First-principles data

The (10-10) facet of NaGaSnP2 (P6_3mc, #186) was studied in DFT (r2SCAN), where its γ_surf equals 0.83 J m⁻².
Within r2SCAN+rVV10, the (110) surface of Cu3GeS4 (Pmn21) is found to have a γ_surf of 0.53 J m⁻².
Within DFT (r2SCAN), the (10-10) facet of Zr8Tc (R-3, #148) is found to have a γ_surf of 1.72 J m⁻².
Within DFT (r2SCAN), the (24-1) facet of Ta2W3Si10 (C2/m, #12) is found to have a γ_surf of 2.24 J m⁻².
Within DFT (r2SCAN), the (20-23) facet of ordered W0.5Mo1.5N3 (P6_3/mcm, #193) is found to have a γ_surf of 2.45 J m⁻².
The (100) surface of Rb2WO3(TeO3) (P213) was studied in DFT (r2SCAN), where its γ_surf equals 0.39 J m⁻².
The (11-21) surface of GaAlSi2As2 (P3m1) was studied in r2SCAN+rVV10 (remark: may be polar), where its γ_surf equals 1.17 J m⁻².
Within r2SCAN+rVV10, the (010) facet of K2MoO2F4 (Cm, #8) is found to have a γ_surf of 0.48 J m⁻².
Within r2SCAN+U, the (11-1) surface of Lu2MoO6 (P2/c) is found to have a γ_surf of 1.10 J m⁻².
Within r2SCAN+rVV10, the (010) facet of (C2H6)(CH4)(HCl)2(PBrF2) (P1, #1) is found to have a γ_surf of 0.07 J m⁻².
The (10-1) facet of Ti6Sn7O26 (P2_1/c, #14) was studied in DFT (r2SCAN), where its γ_surf equals 1.47 J m⁻².
The (10-2) surface of Ti4O5N2 (P-1) was studied in DFT (r2SCAN), where its γ_surf equals 1.01 J m⁻².
The (02-21) surface of AgTe3 (R-3m) was studied in r2SCAN+rVV10, where its γ_surf equals 0.31 J m⁻².
Within r2SCAN+rVV10, the (100) surface of MgZnSe4 (P21/c) is found to have a γ_surf of 0.48 J m⁻².
The (11-26) facet of ordered PbSe0.5S0.5 (R-3m, #166) was studied in DFT (r2SCAN), where its γ_surf equals 0.32 J m⁻².
The (0001) facet of trifluoramine (R3c, #161) was studied in r2SCAN+rVV10, where its γ_surf equals 0.08 J m⁻².
The (100) surface of Si3(BO3)4 (F-43c) was studied in r2SCAN+rVV10, where its γ_surf equals 0.85 J m⁻².
Within r2SCAN+rVV10, the (100) facet of IrTe3 (Im-3, #204) is found to have a γ_surf of 0.18 J m⁻².
Within DFT (r2SCAN), the (001) facet of ZnSc8Hf4Zr2N15 (I4/m, #87) is found to have a γ_surf of 1.47 J m⁻².
The (100) surface of CdSeS (P213) was studied in r2SCAN+rVV10, where its γ_surf equals 0.45 J m⁻².
The (10-14) facet of HfNbN2 (R-3m, #166) was studied in DFT (r2SCAN), where its γ_surf equals 1.38 J m⁻².
The (21-30) facet of FeAl3N4 (P6_3mc, #186) was studied in DFT (r2SCAN), where its γ_surf equals 2.20 J m⁻².
Within DFT (r2SCAN), the (0001) surface of YCu3Te3 (R-3) is found to have a γ_surf of 0.19 J m⁻².
Within r2SCAN+rVV10, the (101) facet of Zr5SnTe2 (I4/mcm, #140) is found to have a γ_surf of 1.27 J m⁻².